[transition-state theory with Eckart tunneling on r²SCAN-D4//ωB97X-D3(BJ)] the gas-phase protolysis Sn(CH3)4 + HCl → Sn(CH3)3Cl + CH4 (remark: the same calculation in ωB97M-V missed its lab check on rates): log10 of the high-pressure-limit rate constant (cm³ molecule⁻¹ s⁻¹) at 100 °C = -21.7, log10 of the high-pressure-limit rate constant (cm³ molecule⁻¹ s⁻¹) at 200 °C = -19.8, log10 of the high-pressure-limit rate constant (cm³ molecule⁻¹ s⁻¹) at 300 °C = -18.5, log10 of the high-pressure-limit rate constant (cm³ molecule⁻¹ s⁻¹) at 400 °C = -17.6
[HSE06-D3(BJ)//r²SCAN+rVV10 with a ωB97M-V cluster correction] α-cristobalite SiO2(101) with 4.9 single silanols per nm², etch step (*O)3SiF + HCl(g) + NH3(g) → (*O)2SiClF + *OH + NH3(g) (HCl breaking the Si-O back bond, with NH3 as the proton's relay), 1.63 nm² cell (remark: r2SCAN+rVV10 missed its lab check on barriers; a higher saddle may lie on the way; the product is barely a minimum; the saddle covers only a later part of the step; the saddle covers only part of the step): reverse barrier from the adsorbed products = 0.03 eV
[HSE06 on r²SCAN geometries] amorphous oxide of Ga and Zn in the atomic ratio 1:1, Zn atom (bonded to 4 O; 3.23 Å from the defect) at an O vacancy with one H 2.4 Å away (charge -1; as H on metal; the missing O was bonded to 1 Ga and 2 Zn; the metals nearest to the vacant site are Ga at 1.4 Å, Zn at 1.6 Å, Zn at 1.7 Å, Ga at 3.3 Å and Ga at 3.4 Å) (remark: such values missed their lab check; a learned potential made the glass; metals trap two of the electrons): ⁶⁷Zn NMR quadrupolar coupling parameter C_Q = 19.1 MHz
[RPBE on r²SCAN geometries] VN (P6̄m2), substitutional Bi on the vanadium site, element-rich limits at μi = μi(pure element) or where a vacancy formation energy reaches zero, other compounds neglected (remark: not checked against measurements): solution energy of Bi under V-rich conditions, relative to bulk Bi = 9.17 eV, solution energy of Bi under N-rich conditions, relative to bulk Bi = 7.23 eV
[rev-vdW-DF2] reaction Ru(cymene)(chd)* → Ru(cymene)* + chd* on Ru(10-15) precovered with 5.9 CO per nm², 1.69 nm² cell, chd: 1,3-cyclohexadiene, cymene: p-cymene (remark: this method missed its lab check on clean surfaces' barriers; any barrier to entering the layer is left out): transition-state energy relative to the gas-phase reactant = -3.76 eV
[r²SCAN on HSE06 geometries] cubic BN, complex formed by substitutional C on the B site and a H interstitial, charge -1, spin 1/2, about Cs symmetry, nucleus: B with 4 N at 1.49 to 1.59 Å, 2.38 Å from the atom with the most spin (remark: this charge is never the stable one): ¹¹B quadrupolar coupling constant CQ = -0.96 MHz, Voronoi spin population of the atom = 0.003 electrons
[r²SCAN] Ge (Fd3̄m), periodically ordered alloy containing 1 Se_Ge per 16 Ge lattice sites, neutral Ge₁₅Se supercell, space group F4̄3m, uniaxial tension along [111], all other stress components relaxed: transverse strain along [11̄0] at 15% tensile strain = -2.3 %, transverse strain along [11̄0] at 16.2% tensile strain = -2.4 %, transverse strain along [11̄0] at 17.5% tensile strain = -2.5 %, transverse strain along [11̄0] at 20% tensile strain = -2.6 %, transverse strain along [11̄0] at 22.5% tensile strain = -2.7 %
[r²SCAN] AlNb₃ (Pm3̄n), self-supporting film (orientation (100), thickness 0.46 nm), 3-atomic-layer film at 300 K, mixed Al–Nb termination at each surface, current flow along the less conducting <100> direction in the film plane, from atomic-sphere projection weights (remark: magnetic here, unlike the bulk, perhaps spuriously; functionals differ widely on its moments): relative contribution of atomic layer 1 from the top (aluminum and niobium) to the ballistic conductance = 34.9 %, G_layer/G_total (ballistic, layer 2 from the top, Nb) = 14.5 %, relative contribution of atomic layer 3 from the top (aluminum and niobium) to the ballistic conductance = 50.7 %